Calculated properties

r2SCAN on HSE06 geometries gives a pair made of an O vacancy defect and F on the O site (VO–FO) in monoclinic ZrO2 (#14) (charge 0, spin 1/2, on the O site with 4 Zr at a mean 2.21 Å and the O site with 3 Zr at a mean 2.09 Å, about C1 symmetry, nucleus: Zr with 7 O at 2.04 to 2.29 Å, 5.81 Å from the atom with the most spin) (remark: hardly checked against measurements for such a metal; the orbital term is left out, and may be large; the isotropic part lacks core polarization; in a test radical the isotropic part was over 25% off the all-electron value) a ⁹¹Zr anisotropic hyperfine coupling constant b (A∥ = a + 2b) of 0.53 MHz.

DD-PBE0 on HSE06 geometries predicts that a Zr vacancy defect (VZr) in ordered Hf0.5Zr0.5O2 (#7) (polar orthorhombic phase, Hf and Zr in alternate (001) planes, charge -3, spin 1/2, about C1 symmetry, nucleus: Zr with 7 O at 2.01 to 2.28 Å, 2.13 Å from the atom with the most spin) (remark: this charge is never the stable one; the isotropic part lacks core polarization) has a ⁹¹Zr anisotropic hyperfine coupling constant b (A∥ = a + 2b) of -1.28 MHz.